AlGaIrCo (No. 216) was studied in r²SCAN, where its interband ε2 at 0.5 eV equals 33, its interband ε2 at 0.75 eV equals 21, its interband ε2 at 1 eV equals 20, its interband ε2 at 1.25 eV equals 19, its interband ε2 at 1.5 eV equals 23 and its interband ε2 at 2 eV equals 19.
MoTiSi₄ (No. 12) was studied in r²SCAN, where its interband ε2 at 0.5 eV equals 23, its interband ε2 at 0.75 eV equals 19, its interband ε2 at 1 eV equals 22, its interband ε2 at 1.25 eV equals 20, its interband ε2 at 1.5 eV equals 19 and its interband ε2 at 2 eV equals 19.
Within r²SCAN, Pd₄MgCa₂Sb₃ (No. 115) is found to have an interband ε2 at 0.5 eV of 64, an interband ε2 at 0.75 eV of 38, an interband ε2 at 1 eV of 21, an interband ε2 at 1.25 eV of 15, an interband ε2 at 1.5 eV of 18 and an interband ε2 at 2 eV of 7.7.
AlHf₃B₄ (No. 47) was studied in r²SCAN, where its interband ε2 at 0.5 eV equals 36, its interband ε2 at 0.75 eV equals 30, its interband ε2 at 1 eV equals 31, its interband ε2 at 1.25 eV equals 28, its interband ε2 at 1.5 eV equals 22 and its interband ε2 at 2 eV equals 18.
NbY₂C₂ (No. 15) was studied in r²SCAN, where its interband ε2 at 0.5 eV equals 30, its interband ε2 at 0.75 eV equals 32, its interband ε2 at 1 eV equals 22, its interband ε2 at 1.25 eV equals 17, its interband ε2 at 1.5 eV equals 13 and its interband ε2 at 2 eV equals 8.2.
Within r²SCAN, W₂Nb₄Ta₃ (No. 12) is found to have an interband ε2 at 0.5 eV of 94, an interband ε2 at 0.75 eV of 31, an interband ε2 at 1 eV of 16, an interband ε2 at 1.25 eV of 13, an interband ε2 at 1.5 eV of 14 and an interband ε2 at 2 eV of 19.
Within r2SCAN+rVV10, ZnCoLa₂Sb (No. 123) is found to have an interband ε2 at 3 eV of 17 and an interband ε2 at 5 eV of 8.1.
Ni₆Mg₆Ca (No. 71) was studied in r²SCAN, where its interband ε2 at 3 eV equals 16 and its interband ε2 at 5 eV equals 3.5.
Within r²SCAN, Y2Pd2Ag (P4/mbm) is found to have an interband ε2 at 3 eV of 9.9 and an interband ε2 at 5 eV of 5.7.
Within r²SCAN, PaPuP2 (R-3m) is found to have an interband ε2 at 3 eV of 14 and an interband ε2 at 5 eV of 7.4.
PtRh₄Ca₂B₄ (No. 69) was studied in r²SCAN, where its interband ε2 at 0.5 eV equals 13, its interband ε2 at 0.75 eV equals 21, its interband ε2 at 1 eV equals 25, its interband ε2 at 1.25 eV equals 25, its interband ε2 at 1.5 eV equals 40 and its interband ε2 at 2 eV equals 19.
La3MgN (Cmmm) was studied in r2SCAN+rVV10, where its interband ε2 at 3 eV equals 6.2 and its interband ε2 at 5 eV equals 4.6.
antiperovskite PdMn₃N was studied in r²SCAN, where its interband ε2 at 3 eV equals 14 and its interband ε2 at 5 eV equals 7.2.
Within r²SCAN, PdNiBaGe₂ (No. 119) is found to have an interband ε2 at 3 eV of 8.4 and an interband ε2 at 5 eV of 6.6.
Within r²SCAN, PdRh₄Nb₃ (No. 51) is found to have an interband ε2 at 3 eV of 25 and an interband ε2 at 5 eV of 11.
Zr2Ni2In (P42/mnm) was studied in r²SCAN, where its interband ε2 at 3 eV equals 19 and its interband ε2 at 5 eV equals 9.8.
Within r²SCAN, Al₃RuZr₂ (No. 194) is found to have an interband ε2 at 3 eV of 15 and an interband ε2 at 5 eV of 9.5.
Within r²SCAN, Rh₇La₄Sb₆ (No. 229) is found to have an interband ε2 at 0.5 eV of 65, an interband ε2 at 0.75 eV of 47, an interband ε2 at 1 eV of 30, an interband ε2 at 1.25 eV of 23, an interband ε2 at 1.5 eV of 23 and an interband ε2 at 2 eV of 15.
Within r²SCAN, PdRh₄La₂Sb₃ (No. 115) is found to have an interband ε2 at 3 eV of 12 and an interband ε2 at 5 eV of 8.0.
Within r²SCAN, BaMgSn (P4/nmm) is found to have an interband ε2 at 0.5 eV of 7.3, an interband ε2 at 0.75 eV of 4.4, an interband ε2 at 1 eV of 4.7, an interband ε2 at 1.25 eV of 5.3, an interband ε2 at 1.5 eV of 8.0 and an interband ε2 at 2 eV of 25.
Within r²SCAN, NiSc₂Si₂ (No. 127) is found to have an interband ε2 at 0.5 eV of 43, an interband ε2 at 0.75 eV of 27, an interband ε2 at 1 eV of 17, an interband ε2 at 1.25 eV of 20, an interband ε2 at 1.5 eV of 18 and an interband ε2 at 2 eV of 23.
Zn₆PtMg₂ (No. 164) was studied in r²SCAN, where its interband ε2 at 3 eV equals 9.9 and its interband ε2 at 5 eV equals 3.8.
Sn₂NbTiSb₂ (No. 99) was studied in r²SCAN, where its interband ε2 at 3 eV equals 30 and its interband ε2 at 5 eV equals 13.
Within r²SCAN, BaAg2P4 (Fddd) is found to have an interband ε2 at 3 eV of 12 and an interband ε2 at 5 eV of 8.9.
Co₂U (No. 227) was studied in r²SCAN, where its interband ε2 at 0.5 eV equals 79, its interband ε2 at 0.75 eV equals 85, its interband ε2 at 1 eV equals 74, its interband ε2 at 1.25 eV equals 67, its interband ε2 at 1.5 eV equals 55 and its interband ε2 at 2 eV equals 35.
Within r²SCAN, Mg₃Gd (No. 225) is found to have an interband ε2 at 3 eV of 12 and an interband ε2 at 5 eV of 4.5.
Within r²SCAN, ordered NiIn₀.₅Al₀.₅ (No. 123) is found to have an interband ε2 at 0.5 eV of 7.4, an interband ε2 at 0.75 eV of 3.6, an interband ε2 at 1 eV of 4.2, an interband ε2 at 1.25 eV of 5.5, an interband ε2 at 1.5 eV of 6.9 and an interband ε2 at 2 eV of 12.
Within r²SCAN, Ga₄Pd₃IrSr₂ (No. 115) is found to have an interband ε2 at 3 eV of 6.0 and an interband ε2 at 5 eV of 4.4.
Y2HfNiCu2Al3 (Amm2) was studied in r²SCAN, where its interband ε2 at 3 eV equals 13 and its interband ε2 at 5 eV equals 8.6.
Within r²SCAN, ordered CaAg₂In₀.₅Al₁.₅ (No. 115) is found to have an interband ε2 at 3 eV of 4.8 and an interband ε2 at 5 eV of 4.8.
Heusler GaVRu₂ was studied in r²SCAN, where its interband ε2 at 0.5 eV equals 0.11, its interband ε2 at 0.75 eV equals 0.44, its interband ε2 at 1 eV equals 5.4, its interband ε2 at 1.25 eV equals 13, its interband ε2 at 1.5 eV equals 28 and its interband ε2 at 2 eV equals 53.
In₈Ag₄Ca (No. 139) was studied in r²SCAN, where its interband ε2 at 3 eV equals 8.9 and its interband ε2 at 5 eV equals 2.4.